Compound, Case, Method, Remark, "Molecular adsorption energy, E(surface + molecule) − E(surface) − E(molecule) [eV]"
"amorphous SiO₂ with a methylated surface, used as a model of SiOCH, having 2.8 Si-CH₃ and 1.4 OH per square nanometer", "bis(ethylcyclopentadienyl)ruthenium adsorbed on a full inhibitor layer of 1,3-dimethylimidazol-2-ylidene (bound by IMe + H* → C5H9N2*; 0.7 per nm²), surface cell area 1.45 nm²", r2SCAN+rVV10, not checked against measurements; one patch of a glass that a learned potential made; the slab may have a lower form, -0.90
"amorphous Si₃N₄ with F and NH surface densities of 4.3 and 4.3 nm⁻², respectively", "MoF6 adsorbed, surface cell area 1.16 nm²", r2SCAN+rVV10, not checked against measurements; one patch of a glass that a learned potential made; the slab has a lower form, -0.63
clean tungsten (110) surface, "H2O adsorbed on a full inhibitor layer of aniline (bound by aniline → C6H6N* + ½ H2; 2.0 per nm²), surface cell area 1.48 nm²", r2SCAN+rVV10, this method missed its lab check on layers' densities and losses; includes a rearrangement of the surface, -0.79
clean ruthenium (0001) surface, "dicarbonyl(cyclopentadienyl)(ethyl)ruthenium adsorbed on a full inhibitor layer of butanethiol (bound by BuSH → C4H9S* + ½ H2; 5.7 per nm²), less one molecule per cell,, surface cell area 1.57 nm²", rev-vdW-DF2//r2SCAN+rVV10, not checked against measurements, -0.53
bare TiN(100) slab, "tetrakis(dimethylamido)zirconium adsorbed on a full inhibitor layer of aniline (bound by aniline → C6H6N* + ½ H2; 4.5 per nm²), less one molecule per cell,, surface cell area 1.78 nm²", rev-vdW-DF2//r2SCAN+rVV10, not checked against measurements, -0.66
Cu2O(100) with 5.6 bridging OH per nm² (a model of copper's native oxide), "H2O adsorbed on a full inhibitor layer of butylphosphonic acid (bound by BuPO3H2 + OH* → PC4H10O3* + H2O; 5.6 per nm²), 1.43 nm² cell", rev-vdW-DF2//r2SCAN+rVV10, r2SCAN+rVV10 missed its lab check on layers' densities and losses, -0.12
amorphous Al₂O₃ with 7.2 OH per 100 Å² of surface, "MoCl5 adsorbed on a full inhibitor layer of methanethiol (bound by MeSH + OH* → CH3S* + H2O; 4.5 per nm²), surface cell area 1.11 nm²", rev-vdW-DF2//r2SCAN+rVV10, not checked against measurements; one patch of a glass that a learned potential made; the slab has a lower form, -1.42
clean copper (111) surface, "tetrakis(ethylmethylamido)hafnium adsorbed on a full inhibitor layer of 3-hexyne (bound by hexyne → C6H9* + ½ H2; 2.7 per nm²), surface cell area 1.48 nm²", rev-vdW-DF2//r2SCAN+rVV10, not checked against measurements, -0.67
clean molybdenum (110) surface, "MoCl5 adsorbed on a full inhibitor layer of pentanenitrile (bound by BuCN → C5H8N* + ½ H2; 2.6 per nm²), surface cell area 1.54 nm²", rev-vdW-DF2//r2SCAN+rVV10, not checked against measurements, -1.72